Calculated properties

Q: What does DFT-PBE give for fcc Ir [Fm-3m]?
A: The near-Fermi-level density of states (DOS, window half-width ≈ 0.2 eV) is 0.926 states/eV per atom, the average Fermi velocity is 7.826 10⁵ m/s, the G_VRH is 230.9 GPa, the Young's modulus (Voigt–Reuss–Hill average) is 571.2 GPa, the elastic stiffness c11 is 608.6 GPa and the elastic stiffness c12 is 237.8 GPa.
Experimentally, it has a shear modulus of 210 GPa (fcc, 293 K), a Young's modulus of 515 GPa (fcc), a C11 of 580 GPa (fcc, 298 K) and a C12 of 249 GPa (fcc).

Task: estimate the DFT (LDA) result for rhombohedral HfTaC2 [R-3m] (in the TaNbC2 lattice).
Answer: near-Fermi-level density of states (DOS, window half-width ≈ 0.2 eV) 0.260 states/eV per atom and average Fermi velocity 7.748 10⁵ m/s

Task: estimate the DFT (r2SCAN) result for hexagonal TaVC2 [P-6m2].
Answer: near-Fermi-level density of states (DOS, window half-width ≈ 0.2 eV) 0.537 states/eV per atom, average Fermi velocity 4.699 10⁵ m/s, orientationally averaged unscreened plasma frequency 5.432 eV, intraband plasma frequency ωp (E ∥ ab) 4.625 eV, intraband plasma energy for polarisation parallel to the c axis 6.763 eV and orientation-averaged ρλ product 8.644 10⁻¹⁶ Ω m²

Task: estimate the DFT-PBE result for Sc2GaC2 [I4/mmm].
Answer: near-Fermi-level density of states (DOS, window half-width ≈ 0.2 eV) 0.407 states/eV per atom

Task: estimate the DFT (r2SCAN) result for B1 NbC (biaxially strained by +1.6% in the (001) plane).
Answer: near-Fermi-level density of states (DOS, window half-width ≈ 0.2 eV) 0.366 states/eV per atom, average Fermi velocity 8.221 10⁵ m/s, orientationally averaged unscreened plasma frequency 7.526 eV, intraband plasma frequency ωp (E ∥ ab) 7.490 eV, intraband plasma energy for polarisation parallel to the c axis 7.596 eV and orientation-averaged ρλ product 7.254 10⁻¹⁶ Ω m²

Q: What does DFT (LDA) give for A15 Mo3Ge [Pm-3n] (remark: doubtful)?
A: The near-Fermi-level density of states (DOS, window half-width ≈ 0.2 eV) is 0.514 states/eV per atom.

Q: What does RPBE give for cubic Laves phase Zn2Hf?
A: The near-Fermi-level density of states (DOS, window half-width ≈ 0.2 eV) is 1.146 states/eV per atom.

Task: estimate the DFT-PBE result for AlB2-type YB2.
Answer: near-Fermi-level density of states (DOS, window half-width ≈ 0.2 eV) 0.321 states/eV per atom and average Fermi velocity 6.049 10⁵ m/s

Q: What does DFT (r2SCAN) give for 3C-Ag?
A: The near-Fermi-level density of states (DOS, window half-width ≈ 0.2 eV) is 0.257 states/eV per atom, the average Fermi velocity is 14.73 10⁵ m/s, the orientationally averaged unscreened plasma frequency is 9.342 eV and the orientation-averaged ρλ product is 8.487 10⁻¹⁶ Ω m².
When it is measured, the plasma energy is 9.02 eV (Drude fit to optical data).

Q: What does revTPSS give for orthorhombic SrSi [Cmcm]?
A: The near-Fermi-level density of states (DOS, window half-width ≈ 0.2 eV) is 0.394 states/eV per atom.

Task: estimate the WC result for hexagonal CdAu [P63/mmc] (in the AuSn lattice).
Answer: near-Fermi-level density of states (DOS, window half-width ≈ 0.2 eV) 0.271 states/eV per atom and average Fermi velocity 11.05 10⁵ m/s

Q: What does vdW-DF-C09 give for gamma-MoC [P-6m2]?
A: The near-Fermi-level density of states (DOS, window half-width ≈ 0.2 eV) is 0.214 states/eV per atom and the average Fermi velocity is 5.641 10⁵ m/s.